Calculated properties

Calculations on Sc6Te3S2 (space group C2) with PBEsol yield a transverse speed of sound in a polycrystal of 2.515 km/s and an elastic Debye temperature of 296.0 K.

With SevenNet-l3i5 (machine-learned potential), we obtain for NiCo3Pd2Ir2Si4 (space group Fmm2) a transverse speed of sound in a polycrystal of 2.409 km/s and an elastic Debye temperature of 347.9 K.

With EAM (force field), we obtain for AuCuNiPt3Co2 (space group P-1) a transverse speed of sound in a polycrystal of 1.802 km/s and an elastic Debye temperature of 257.2 K.

Calculations on Ag6AsPO8 (space group R3) with MACE-MPA-0 (machine-learned potential) yield a transverse speed of sound in a polycrystal of 1.332 km/s and an elastic Debye temperature of 182.4 K.

Calculations on ordered Al0.25Ga0.75O (space group C2) with MACE-MPA-0 (machine-learned potential) yield a transverse speed of sound in a polycrystal of 2.970 km/s and an elastic Debye temperature of 416.1 K.

With PBEsol, we obtain for FeTi2Si2 (space group P4/mbm) a transverse speed of sound in a polycrystal of 4.662 km/s and an elastic Debye temperature of 646.0 K.

Calculations on SrAsP2 (space group Cm) with MACE-MPA-0 (machine-learned potential) yield a transverse speed of sound in a polycrystal of 2.477 km/s and an elastic Debye temperature of 286.8 K.

Calculations on Pb5SnSeTe2S3 (space group Pm) with PET-OMat-S (machine-learned potential) yield a transverse speed of sound in a polycrystal of 1.484 km/s and an elastic Debye temperature of 155.6 K.

With PET-MAD-S 1.6 (machine-learned potential), we obtain for Mg2ZrAgAuGa2 (space group P2/m) a transverse speed of sound in a polycrystal of 2.441 km/s and an elastic Debye temperature of 304.6 K.

Calculations on SnZn2Cu4GeSe8 (space group C2) with MACE-MPA-0 (machine-learned potential) yield a transverse speed of sound in a polycrystal of 2.043 km/s and an elastic Debye temperature of 238.6 K.

Calculations on V6CuAg3 (space group Amm2) with PET-OMat-S (machine-learned potential) yield a transverse speed of sound in a polycrystal of 2.206 km/s and an elastic Debye temperature of 302.4 K.

With PET-OMat-S (machine-learned potential), we obtain for Sn4AgMgBa4 (space group Cm) a transverse speed of sound in a polycrystal of 1.806 km/s and an elastic Debye temperature of 182.2 K.

Calculations on PtCo2W (space group Cmcm) with MACE-MPA-0 (machine-learned potential) yield a transverse speed of sound in a polycrystal of 2.989 km/s and an elastic Debye temperature of 422.1 K.

Calculations on CaSrBa4O6 (space group C2/m) with MACE-MPA-0 (machine-learned potential) yield a transverse speed of sound in a polycrystal of 2.723 km/s and an elastic Debye temperature of 333.1 K.

With PBEsol, we obtain for AlGa3Sc2N6 (space group C2/m) a transverse speed of sound in a polycrystal of 4.794 km/s and an elastic Debye temperature of 739.6 K.

With r2SCAN, we obtain for Pd2Ti4SiGe3 (space group Amm2) a transverse speed of sound in a polycrystal of 3.489 km/s and an elastic Debye temperature of 463.8 K.